Computed values

wurtzite GaN in P6_3mc, hexagonal, oxygen–vacancy defect pair (ON–VN), charge +1, spin 1/2, about Cs symmetry, nucleus: Ga with 3 N at 1.94 to 1.97 Å, 3.12 Å from the atom with the most spin, mean of 2 alike by DD-PBE0 on HSE06 geometries (remark: the isotropic part lacks core polarization) -> gallium-69 contact hyperfine constant 626 MHz, b(⁶⁹Ga) (axial hf term, A∥ = a + 2b) 31.2 MHz